DFT results

A Zn atom (neighbours O at 1.99, 2.00, 2.04 and 2.06 Å; nearest metal Zn at 3.05 Å; 3.54 Å from the defect) at interstitial H (charge +1; as a hydroxyl; nearest metals Zn at 2.5 Å, In at 2.6 Å, Ga at 2.6 Å, In at 3.3 Å and Ga at 3.4 Å) in amorphous indium gallium zinc oxide with an atomic ratio of In:Ga:Zn = 4:2:3 was studied in HSE06 ΔSCF on r2SCAN geometries (remark: not checked against measurements; a learned potential made the glass; includes a lasting rearrangement of the glass; without the cell's charged background, about 0.2 eV higher per unit of positive charge), where its core-level Zn 2p binding-energy shift (relative to its element's mean in the defect-free film) equals 0.25 eV. Within HSE06 ΔSCF on r2SCAN geometries, a Zn atom (neighbours O at 1.96, 2.00, 2.06, 2.11 and 2.17 Å; nearest metal Ga at 2.75 Å; 3.37 Å from the defect) at an O vacancy (charge +2; the missing O was bonded to 3 Ga; nearest metals Ga at 2.4 Å, Ga at 2.5 Å, Ga at 2.6 Å, Ga at 2.8 Å and Zn at 3.0 Å) in amorphous Ga-Zn oxide (Ga:Zn = 2:1) (remark: not checked against measurements; a learned potential made the glass; includes a lasting rearrangement of the glass; without the cell's charged background, about 0.2 eV higher per unit of positive charge) is found to have a core-level Zn 2p binding-energy shift (relative to its element's mean in the defect-free film) of -0.46 eV. Within r2SCAN ΔSCF, a Zn atom (neighbours O at 1.96, 1.97, 2.15 and 2.44 Å; H at 1.68 Å; nearest metal Zn at 2.50 Å; 1.68 Å from the defect) at interstitial H (charge -1; as H on metal; nearest metals Zn at 1.7 Å, Zn at 1.8 Å, Zn at 2.9 Å, In at 3.0 Å and Ga at 3.6 Å) in amorphous InGaZnO4 of low density (5.24 g/cm³) (remark: not checked against measurements; a learned potential made the glass; usually not the lowest form at this charge; includes a lasting rearrangement of the glass; without the cell's charged background, about 0.2 eV higher per unit of positive charge) is found to have a core-level Zn 2p binding-energy shift (relative to its element's mean in the defect-free film) of 0.13 eV. Within r2SCAN ΔSCF on HSE06 geometries, a Zn atom (bonded to 2 O at 1.91 to 1.98 Å and 1 In at 2.76 Å; 1.6 Å from the defect's centre; 3.3 Å into the amorphous InGa3Zn2O8 from the interface) at an O vacancy (charge 0; 2.5 Å into the amorphous InGa3Zn2O8 from the interface) in a stack of amorphous InGa3Zn2O8 with an amorphous HfO2 overlayer (remark: atoms' shifts narrowly missed their lab check; one small model of the interface) is found to have a core-level Zn 2p binding-energy shift (relative to the same atom without the defect) of 0.19 eV. A Zn atom (neighbours O at 1.91, 1.98 and 2.05 Å; H at 1.65 Å; nearest metal Ga at 3.03 Å; 1.65 Å from the defect) at interstitial H (charge -1; as H on metal; nearest metals Zn at 1.7 Å, Zn at 1.7 Å, Zn at 2.4 Å, Zn at 3.1 Å and In at 3.1 Å) in amorphous indium gallium zinc oxide with an atomic ratio of In:Ga:Zn = 1:3:2 was studied in HSE06 ΔSCF on r2SCAN geometries (remark: not checked against measurements; a learned potential made the glass; usually not the lowest form at this charge; without the cell's charged background, about 0.2 eV higher per unit of positive charge), where its core-level Zn 2p binding-energy shift (relative to its element's mean in the defect-free film) equals -0.23 eV. A Zn atom (with a share of the trapped electrons; neighbours O at 1.98 and 2.07 Å; nearest metal Zn at 2.41 Å; 2.55 Å from the defect) at an O vacancy holding one H (charge -1; as H on metal; the missing O was bonded to 2 In and 2 Zn; nearest metals In at 2.2 Å, In at 2.2 Å, Zn at 2.5 Å, Zn at 2.9 Å and Zn at 3.0 Å) in amorphous In-Ga-Zn oxide (In:Ga:Zn = 2:1:2) was studied in LAK ΔSCF on r2SCAN geometries (remark: not checked against measurements; a learned potential made the glass; it may ionize in a larger cell; metals trap two of the electrons, and in HSE06 such forms are almost never as stable as charge +1; includes a lasting rearrangement of the glass; without the cell's charged background, about 0.2 eV higher per unit of positive charge), where its core-level Zn 2p binding-energy shift (relative to its element's mean in the defect-free film) equals 0.18 eV. A Zn atom (neighbours O at 1.97, 2.03 and 2.30 Å; H at 1.56 Å; nearest metal Zn at 2.70 Å; 1.56 Å from the defect) at interstitial H (charge -1; as H on metal; nearest metals Zn at 1.6 Å, Zn at 2.7 Å, Zn at 2.8 Å, Zn at 3.0 Å and Zn at 3.2 Å) in amorphous Ga-Zn oxide (Ga:Zn = 1:5) was studied in LAK ΔSCF on r2SCAN geometries (remark: not checked against measurements; a learned potential made the glass; usually not the lowest form at this charge; includes a lasting rearrangement of the glass; without the cell's charged background, about 0.2 eV higher per unit of positive charge), where its core-level Zn 2p binding-energy shift (relative to its element's mean in the defect-free film) equals 0.32 eV. Within r2SCAN ΔSCF on HSE06 geometries, a Zn atom (bonded to 3 O at 1.97 to 2.09 Å and 1 C at 2.04 Å; bonded to the added C; 3.8 Å into the amorphous InGaZn4O7 from the interface) at C on O's site with added H (charge 0; spin moment 1 μB; 1.4 Å into the amorphous InGaZn4O7 from the interface) in a stack of amorphous InGaZn4O7 with an amorphous Al2O3 overlayer (remark: atoms' shifts narrowly missed their lab check; one small model of the interface; the mean of any spin-split line; includes a wider rearrangement of the stack; a lower structure may be missing) is found to have a core-level Zn 2p binding-energy shift (relative to the same atom without the defect) of 0.10 eV. A Zn atom (neighbours O at 1.92, 1.97, 2.03 and 2.44 Å; nearest metal Zn at 2.84 Å; 3.95 Å from the defect) at an O vacancy (charge +2; the missing O was bonded to 3 In and 1 Ga; nearest metals Ga at 1.6 Å, In at 2.1 Å, In at 2.5 Å, In at 2.8 Å and In at 3.3 Å) in amorphous indium gallium zinc oxide with an atomic ratio of In:Ga:Zn = 4:1:1 was studied in r2SCAN ΔSCF (remark: not checked against measurements; a learned potential made the glass; without the cell's charged background, about 0.2 eV higher per unit of positive charge), where its core-level Zn 2p binding-energy shift (relative to its element's mean in the defect-free film) equals 0.26 eV. A Zn atom (neighbours O at 1.93, 1.96, 2.00 and 2.09 Å; nearest metal In at 2.90 Å; 2.22 Å from the defect) at an O vacancy (charge +2; the missing O was bonded to 2 In and 2 Zn; nearest metals Zn at 2.2 Å, Zn at 2.7 Å, In at 2.9 Å, Ga at 3.1 Å and Ga at 3.1 Å) in amorphous indium gallium zinc oxide with an atomic ratio of In:Ga:Zn = 3:1:1 was studied in r2SCAN ΔSCF (remark: not checked against measurements; a learned potential made the glass; without the cell's charged background, about 0.2 eV higher per unit of positive charge), where its core-level Zn 2p binding-energy shift (relative to its element's mean in the defect-free film) equals 0.50 eV. Within LAK ΔSCF on r2SCAN geometries, a Zn atom (neighbours O at 1.98, 1.99 and 2.00 Å; H at 1.71 Å; nearest metal Zn at 3.00 Å; 1.71 Å from the defect) at an O vacancy holding one H (charge -1; as H on metal; the missing O was bonded to 4 Zn; nearest metals Zn at 1.8 Å, Zn at 1.9 Å, Zn at 2.4 Å, Zn at 2.6 Å and Zn at 3.2 Å) in amorphous In-Zn oxide (In:Zn = 1:5) (remark: not checked against measurements; a learned potential made the glass; it may ionize in a larger cell; metals trap two of the electrons, and in HSE06 such forms are almost never as stable as charge +1; without the cell's charged background, about 0.2 eV higher per unit of positive charge) is found to have a core-level Zn 2p binding-energy shift (relative to its element's mean in the defect-free film) of 0.46 eV. A Zn atom (neighbours O at 2.01, 2.09 and 2.13 Å; H at 1.76 and 1.85 Å; nearest metal Zn at 2.88 Å; 1.74 Å from the defect) at an O vacancy holding two H (charge 0; as two H on metals; the missing O was bonded to 4 In and 1 Zn; nearest metals Zn at 1.7 Å, In at 2.4 Å, In at 2.6 Å, In at 2.7 Å and In at 2.7 Å) in amorphous In-Zn-O with In:Zn = 5:1 was studied in HSE06 ΔSCF on r2SCAN geometries (remark: not checked against measurements; a learned potential made the glass), where its core-level Zn 2p binding-energy shift (relative to its element's mean in the defect-free film) equals 0.31 eV.